initially clean GaN(101̄0) with 3.0 adsorbed HCl molecules per nm², 0.99 nm² cell; r2SCAN+rVV10; back-bond scission count per cell 0.0